First-principles data

HfSiN2 in P4/mmm, No. 123
functional: WC
average DOS within approximately ±0.2 eV of the Fermi level: 0.400 states/eV per atom
mean carrier speed at the Fermi energy: 7.453 10⁵ m/s